A surface Ni atom (bonded to 6 Al and 4 Ni, and to N of the adsorbate; level with the adsorbate-free surface's top heavy atom) beside intact adsorbed NH2 on clean (110)-oriented NiAl surface (coverage = 1.08/nm2) was studied in r2SCAN on r2SCAN+rVV10 geometries, where its Q_Bader of Ni (ground state) equals -1.15 e and its Bader atomic charge q(Ni) in the core-hole final state, hole charge counted equals -0.44 e.
A surface Ni atom (bonded to 4 Si, and to Si of the adsorbate; level with the adsorbate-free surface's top heavy atom) beside reacted SiCl2 (split into ClSi (on Ni and Si) and Cl (on Si)) on bare NiSi(010), in the setting Pnma, whose b is the shortest axis (coverage 0.89 per nm²) was studied in r2SCAN on r2SCAN+rVV10 geometries (remark: the thin slab distorts; the surface is metastable, as it has a lower form; other products may be lower), where its Q_Bader of Ni (ground state) equals -0.56 e and its Bader atomic charge q(Ni) in the core-hole final state, hole charge counted equals -0.19 e.